Simulation summary

rock-salt YSb [Fm-3m], (001) surface, 9.2 Å film / DFT (PBEsol) / work function Φ: 3.98 eV